DFT results

CCSD(T)//ωB97X-D3(BJ) predicts that the gas-phase DEA reaction e⁻ + SeO → Se + O⁻ (remark: not checked against measurements) has a thermochemical onset at 0 K of 2.90 eV.
ωB97M-V//ωB97X-D3(BJ) gives the gas-phase dissociative electron attachment e⁻ + HfCl4(NMe3) → HfCl3(NMe3) + Cl⁻ (remark: not checked against measurements) a thermochemical onset at 0 K of 1.54 eV.
PBE0-D3(BJ)//ωB97X-D3(BJ) predicts that the gas-phase dissociative electron attachment e⁻ + Rh(hfac)(cod) → Rh(cod)⁻ + hfac (cod: 1,5-cyclooctadiene, hfac: hexafluoroacetylacetonato) (remark: not checked against measurements; a ground state's spin is unsure) has a thermochemical onset at 0 K of 4.67 eV.
PBE0-D3(BJ)//ωB97X-D3(BJ) gives the capture of a free electron by vapor-phase ZrO(OH) with dissociation to ZrO⁻ + OH (remark: not checked against measurements) a thermochemical onset at 0 K of 3.99 eV.
ωB97M-V//ωB97X-D3(BJ) gives the gas-phase dissociative ionization e⁻ + Si(nPr)(OMe) → Si(OMe) + nPr⁺ (rearranged) + 2 e⁻ (remark: not checked against measurements) a thermochemical onset at 0 K of 10.12 eV.
B2GP-PLYP-D3(BJ)//ωB97X-D3(BJ) predicts that the gas-phase dissociative ionization e⁻ + GeFCl2 → GeCl2⁺ + F + 2 e⁻ (remark: not checked against measurements) has a thermochemical onset at 0 K of 13.24 eV.
r2SCAN-D4//ωB97X-D3(BJ) gives the gas-phase dissociative ionization e⁻ + W(CO)5(CNMe) → W(CO)5⁺ + CNMe + 2 e⁻ (CNMe: methyl isocyanide) (remark: not checked against measurements) a thermochemical onset at 0 K of 10.79 eV.
PBE0-D3(BJ)//ωB97X-D3(BJ) predicts that the gas-phase dissociative ionization e⁻ + YH(OMe)2 → YH(OMe)⁺ + OCH3 + 2 e⁻ (remark: not checked against measurements) has a thermochemical onset at 0 K of 10.43 eV.
B2GP-PLYP-D3(BJ)//ωB97X-D3(BJ) predicts that the gas-phase dissociative ionization e⁻ + TaH2F → TaH2⁺ + F + 2 e⁻ (remark: not checked against measurements) has a thermochemical onset at 0 K of 14.22 eV.
ωB97M-V//ωB97X-D3(BJ) predicts that the electron-induced heterolytic cleavage NiClBr → NiBr⁺ + Cl⁻ in the gas phase (remark: not checked against measurements; a ground state's spin is unsure) has a thermochemical onset at 0 K of 9.07 eV.
PBE0-D3(BJ)//ωB97X-D3(BJ) gives the gas-phase dissociative ionization e⁻ + InEt2(hmds) → InEt(hmds) + C2H5⁺ + 2 e⁻ (hmds: bis(trimethylsilyl)amido) (remark: not checked against measurements) a thermochemical onset at 0 K of 10.51 eV.
B2GP-PLYP-D3(BJ)//ωB97X-D3(BJ) predicts that the gas-phase dissociative ionization e⁻ + CoH2Cl → CoHCl + H⁺ + 2 e⁻ (remark: not checked against measurements; a ground state's spin is unsure; a species has a lower, rearranged form) has a thermochemical onset at 0 K of 14.44 eV.
ωB97M-V//ωB97X-D3(BJ) predicts that the gas-phase dissociative electron attachment e⁻ + SnH2 → SnH⁻ + H (remark: not checked against measurements) has a thermochemical onset at 0 K of 1.50 eV.
r2SCAN-D4//ωB97X-D3(BJ) gives the gas-phase dissociative ionization e⁻ + ZnMe(OH) → Zn(OH) + CH3⁺ + 2 e⁻ (remark: not checked against measurements) a thermochemical onset at 0 K of 13.18 eV.
PBE0-D3(BJ)//ωB97X-D3(BJ) gives the process SF2Br(g) + e⁻ → SFBr(g) + F⁺(g) + 2e⁻ (remark: not checked against measurements) a thermochemical onset at 0 K of 19.63 eV.
ωB97M-V//ωB97X-D3(BJ) predicts that the gas-phase dissociative electron attachment e⁻ + ZrCl3(NC4H8) → ZrCl2(NC4H8)⁻ + Cl (ligand: pyrrolidino) (remark: not checked against measurements) has a thermochemical onset at 0 K of 4.19 eV.
B2GP-PLYP-D3(BJ)//ωB97X-D3(BJ) gives the electron-induced heterolytic cleavage AlH(SiH3) → Al(SiH3)⁺ + H⁻ in the gas phase (remark: not checked against measurements) a thermochemical onset at 0 K of 8.89 eV.
B2GP-PLYP-D3(BJ)//ωB97X-D3(BJ) gives the gas-phase dissociative electron attachment e⁻ + Nb(vinyl)Cl4 → NbCl4 + C2H3⁻ (remark: not checked against measurements) a thermochemical onset at 0 K of 1.57 eV.
PBE0-D3(BJ)//ωB97X-D3(BJ) gives the gas-phase dissociative ionization e⁻ + GeH3(CF3) → GeH2(CF3)⁺ + H + 2 e⁻ (remark: not checked against measurements) a thermochemical onset at 0 K of 11.87 eV.
r2SCAN-D4//ωB97X-D3(BJ) predicts that the gas-phase dissociative ionization e⁻ + SiMe2(CF3) → SiMe2⁺ + CF3 + 2 e⁻ (remark: not checked against measurements) has a thermochemical onset at 0 K of 10.29 eV.
PBE0-D3(BJ)//ωB97X-D3(BJ) predicts that F atom elimination from CFI upon gas-phase electron capture to leave the CI⁻ anion (remark: not checked against measurements) has a thermochemical onset at 0 K of 3.09 eV.
B2GP-PLYP-D3(BJ)//ωB97X-D3(BJ) predicts that the gas-phase dissociative ionization e⁻ + B(iPr)Cl2 → BCl2⁺ + iPr + 2 e⁻ (remark: not checked against measurements) has a thermochemical onset at 0 K of 11.45 eV.
B2GP-PLYP-D3(BJ)//ωB97X-D3(BJ) gives F⁻ production by DEA to gas-phase BFBr2 with BBr2 as the neutral fragment (remark: not checked against measurements) a thermochemical onset at 0 K of 3.60 eV.
B2GP-PLYP-D3(BJ)//ωB97X-D3(BJ) gives the gas-phase ion-pair formation e⁻ + GeCl4(NHMe2) → GeCl4⁻ + HNMe2⁺ + e⁻ (remark: not checked against measurements) a thermochemical onset at 0 K of 6.69 eV.